According to HSE06, a C atom (bonded to 3 Si at 1.78 to 1.79 Å; 2.1 Å from the defect's centre; 6.0 Å into the 4H-SiC from the interface at the C face (000-1) of 4H-SiC) at a Si vacancy (charge -3; spin moment 1 μB; 3.9 Å into the 4H-SiC from the interface at the C face (000-1) of 4H-SiC) in a stack of 4H-SiC/SiO2 heterostructure formed on the polar faces (model no. 4) (remark: one small model of the interface) has an intrinsic-atomic-orbital (IAO) charge of C (ground state) of -1.19 e.